Calculated properties

Calculations on Ba2Pt4CuSb3 [P-4m2] with r²SCAN yield an absorptive part of the interband relative permittivity at 3 eV of 8.6 and an absorptive part of the interband relative permittivity at 5 eV of 6.6.